sinoite (Si<sub>2</sub>N<sub>2</sub>O), aluminum atom occupying a silicon lattice site, charge +1, spin 1, about C1 symmetry, nucleus: Al with 1 O at 1.67 Å and 3 N at 1.79 to 1.90 Å, part of the defect, 1.88 Å from the atom with the most spin / DD-PBE0 on HSE06 geometries (remark: the sign means little, as η is near 1) / quadrupole coupling eQVzz/h of ²⁷Al: -12.2 MHz
the gas-phase dissociative ionization e⁻ + Zr(MeCp)2Me(OMe) → Zr(MeCp)2(OMe) + CH3⁺ + 2 e⁻ / PBE0-D3(BJ)//ωB97X-D3(BJ) (remark: not checked against measurements) / thermochemical threshold energy at 0 K: 12.40 eV
a-In–Ga–Zn–O with cation ratio In:Ga:Zn = 2:1:2, O atom (neighbours Ga at 1.82 Å (which has 4 O), Ga at 1.92 Å (5 O), Zn at 1.92 Å (4 O)), sample 1, generated by quenching, no defect introduced / r2SCAN ΔSCF (remark: not checked against measurements; a learned potential made the glass) / core-level O 1s binding-energy shift (relative to its element's mean in the defect-free film): 0.48 eV
aluminum (110) surface, bare before adsorption, with 2.2 × 10¹⁴ H atoms/cm² adsorbed, reaction 1/2 H2(g) → H(surface), 0.90 nm² slab cell / r2SCAN+rVV10 (remark: this method missed its lab check) / mean reaction energy (from zero up to this coverage): 0.02 eV / mean reaction energy (from 1.1 per nm² up to this coverage): 0.02 eV
(111) surface of iridium with 25% of its fcc hollows occupied by oxygen in a 2×2 superstructure, Al atom (bonded to 3 C, and to O of the surface) of intact adsorbed AlEt3, coverage 0.98 × 10¹⁴ cm⁻² / r2SCAN ΔSCF on r2SCAN+rVV10 geometries (remark: its lab check passed, but had no case like this; its calibration, in a metal, may not carry over; at best metastable, as a reacted form is lower) / core-level Al 2p3/2 binding energy (from the Fermi level, calibrated to one measured line): 71.52 eV
cluster of 5 W atoms on TiN(111) where the next N layer is replaced in full by F, lowest in energy among the flat-lying isomers / r2SCAN+rVV10 (remark: an idealized termination) / shortest W-W distance within the cluster: 2.16 Å / shortest distance to a surface F atom: 2.24 Å / net Bader charge on the cluster: 1.13 e / net Hirshfeld spin moment on the cluster: 0.9 μB / adhesion energy against the free cluster frozen in this shape (positive if bound): 1.59 eV
(0001) slab in vacuum with 6 cation layers cleaved from bulk wurtzite AlN (space group P6_3mc), 4 H⁺ on the negative surface balanced by as many OH⁻ on the positive surface, adsorbed in a 33 Å² (2×2) cell / PBEsol on r2SCAN+rVV10 geometries (remark: not checked against measurements; unsure, as the film's gap is nearly or fully closed in r2SCAN+rVV10; includes the effect of the field from its faces' net charge) / excess energy per surface area (mean of both faces, relative to the crystal and free H2O at 0 K): -0.275 J/m² / energy relative to the bulk wurtzite (P63mc) phase and free H2O at 0 K: -47.7 meV per cation / energy change from the bare film (per pair of charges put on the faces, taking up H2O, negative if favorable): -4.043 eV
h-BN, aluminum atom occupying a boron lattice site, at the measured lattice, charge 0, atom: N with 3 B at 1.50 Å and 1 Al at 2.09 Å, 2.1 Å from the defect / PBEsol ΔSCF on r2SCAN geometries (remark: such values missed their lab check) / core-level N 1s binding-energy shift (relative to the perfect crystal): 1.25 eV
rutile TiO2 with 1 Zr for Ti in 8 formula units, (110) film clamped to the lattice of IrO2, space group Cm, the ideal rutile cell's axes a ≤ b / PBEsol (remark: not checked against measurements; for one orientation of the dopants; the cell is polar, so this may be a frozen ferroelectric's response; its symmetry isn't settled; undoped rutile TiO2 comes out much too soft; includes local shifts around the defects) / ionic polarization from formal charges: 31.6 μC/cm²
Fe [Im-3m], (100) surface, 15.3 Å slab, relaxed in the 1×1 cell, cut between atomic planes 1.39 Å apart / PBEsol / work function: 4.04 eV; vs expt.: work function = 4.68 eV (bcc, single crystal, (100) face)
single N-for-O substitution in an amorphous oxide with cation composition In:Ga:Zn = 1:4:1, site-averaged value / HSE06 (relaxed in HSE06) (remark: a learned potential made the glass; not checked against measurements, and a related check on crystals missed) / reaction energy of filling the O vacancy (negative if favourable) (from ½N2, charge 0 when empty and -1 when filled, Fermi level at the conduction band minimum): -0.22 eV / reaction energy of filling the O vacancy (negative if favourable) (from ½N2, charge +2 when empty and -1 when filled, Fermi level at the conduction band minimum): -0.86 eV
O vacancy close to the o-Hf<sub>0.5</sub>Zr<sub>0.5</sub>O<sub>2</sub>(100)/a-Al<sub>2</sub>O<sub>3</sub> heterointerface, 0.0 Å into the amorphous Al2O3 from interface 1, total charge +1, reaction: H in the O vacancy → the vacancy + H on a nearby anion / r2SCAN (remark: one path at one site in one model; not checked against measurements) / forward barrier: 2.69 eV
reaction Ta(N(CH3)2)3* → Ta(N(CH3)2)2* + N(CH3)2* on N-terminated ε-TaN(10-11) / optB88-vdW//rev-vdW-DF2 (remark: the same calculation in rev-vdW-DF2 missed its lab check) / activation barrier from the adsorbed reactant: 0.58 eV
Al(N(CH<sub>3</sub>)<sub>2</sub>)(Cp)* → Al(Cp)* + N(CH<sub>3</sub>)<sub>2</sub>* on Al/Rh-terminated RhAl(110) / optB88-vdW//rev-vdW-DF2 (remark: this method puts whole depositions too far uphill) / reaction energy (each species adsorbed separately): 0.08 eV
a-In–Ga–Zn–O with cation ratio In:Ga:Zn = 4:2:3, Zn atom (bonded to 4 O; 3.02 Å from the defect) at interstitial H (charge -1; as H on metal; nearest metals In at 1.8 Å, Zn at 1.8 Å, Ga at 2.8 Å, In at 2.9 Å and Zn at 3.0 Å) / r2SCAN (remark: not checked against measurements; a learned potential made the glass; usually not the lowest form at this charge; without the cell's charged background, about 0.2 eV higher per unit of positive charge; with the core hole its sign may differ) / initial-state Zn 1s binding-energy shift (relative to its element's mean in the defect-free film): 0.13 eV / initial-state Zn 1s binding-energy shift (relative to the same atom without the defect): -0.02 eV
Pb-substituted Pbca Hf<sub>0.5</sub>Zr<sub>0.5</sub>O<sub>2</sub> (antipolar orthorhombic), Pb/(all cations) = 9.38%, compensating O vacancy site fraction = 4.69%, unstressed, disorder represented by a single Zr<sub>15</sub>Hf<sub>14</sub>Pb<sub>3</sub>O<sub>61</sub> quasirandom cell / r2SCAN+rVV10 / effective coordination number of Pb: 5.5 / mean bond length of Pb: 2.425 Å / effective coordination number of Hf: 6.4 / mean bond length of Hf: 2.116 Å / effective coordination number of Zr: 6.6 / mean bond length of Zr: 2.145 Å
amorphous In-Ga-Zn oxide (In:Ga:Zn = 2:1:1), Zn atom (bonded to 5 O; 3.20 Å from the defect) at interstitial H (charge -1; as H on metal; nearest metals Zn at 1.7 Å, Zn at 1.7 Å, In at 2.5 Å, Ga at 3.0 Å and Zn at 3.2 Å) / r2SCAN (remark: not checked against measurements; a learned potential made the glass; usually not the lowest form at this charge; without the cell's charged background, about 0.2 eV higher per unit of positive charge; with the core hole its sign may differ) / initial-state Zn 1s binding-energy shift (relative to its element's mean in the defect-free film): -0.21 eV / initial-state Zn 1s binding-energy shift (relative to the same atom without the defect): 0.07 eV
bare CoSi2(111), ending in a Si-Co-Si trilayer, C atom (in C4F5; bonded to 2 F and C, and to Si of the surface; one of 2 alike) of reacted hexafluorobutadiene (split into C4F5 (on Co and Si) and F (on Si)), coverage 0.91 per nm² / PBEsol ΔSCF on r2SCAN+rVV10 geometries (remark: not checked against measurements; other products may be lower) / core-level C 1s binding-energy shift (relative to C bonded to 2 F and C in gaseous C4F6, after adding the adsorbate-free surface's work function): -3.39 eV
amorphous InGaZnO4, Ga atom (neighbours O at 1.82, 1.84 and 1.87 Å; H at 1.59 Å; nearest metal In at 2.87 Å; 1.59 Å from the defect) at an O vacancy holding one H (charge -1; as H on metal; the missing O was bonded to 1 In, 2 Ga and 1 Zn; nearest metals Ga at 1.8 Å, Ga at 2.1 Å, In at 2.3 Å, Zn at 2.4 Å and In at 3.7 Å) / LAK on r2SCAN geometries (remark: such values missed their lab check; a learned potential made the glass; metals trap two of the electrons, and in HSE06 such forms are almost never as stable as charge +1) / quadrupole coupling C_Q of ⁷¹Ga: 16.6 MHz / field-gradient asymmetry η: 0.58
densified non-crystalline SiO<sub>2</sub>, one HCl molecule, one amorphous cell, at its Si7O7 ring bottleneck, nearest atom 1.89 Å from the center in the gas-free matrix, minimum penetrant–matrix distance H–O 1.53 Å / r2SCAN+rVV10 (remark: the glass is a bond-switching model; for the intact gas, which may also react with the glass) / length of the hop over the barrier: 4.3 Å / largest net move of an atom of the glass in the hop over the barrier: 0.9 Å / barrier of that single hop from its shallower side (at coarser settings): 1.44 eV / barrier of that single hop from its deeper side (at coarser settings): 1.51 eV
orthorhombic LuPd<sub>2</sub>Si [Pnma, No. 62], r2SCAN-optimized geometry, lattice parameters a > b > c / PBEsol / ballistic conductance per area (across the (111) plane): 0.254 ×10¹⁵ S/m²
hexagonal VSi<sub>2</sub> [P6<sub>2</sub>22, No. 180], H<sub>i</sub> migration, at the highest-energy transition state for diffusion along [001], H coordinated by 1 V and 3 Si / r2SCAN (remark: rough, from a coarse k-mesh) / relaxation volume: 2.8 Å³
antipolar orthorhombic (Pbca) HfO2 with Al on 3.12% of the cation sites and Nb on 3.12% of the cation sites, stress-free, one quasi-random Hf30AlNbO64 cell / r2SCAN+rVV10 / volume per cation site: 32.60 Å³
•C≡C3 dangling-bond defect centered on a top-layer Si site near the SiO<sub>2</sub>/4H-SiC{0001} interface (model 4), 0.9 Å into the 4H-SiC from interface 1, the Si face, (0001), of 4H-SiC against SiO2, total charge 0, reaction: C• + HF → C-F + H / HISS + transition-state theory with a kT/h prefactor (remark: one path at one site in one model; not checked against measurements) / log10 of the zero-point-corrected forward rate per second (at 125 °C): -20.7 / log10 of the zero-point-corrected forward rate per second (at 400 °C): -6.7 / log10 of the zero-point-corrected reverse rate per second (at 125 °C): -1.8 / log10 of the zero-point-corrected reverse rate per second (at 400 °C): 4.4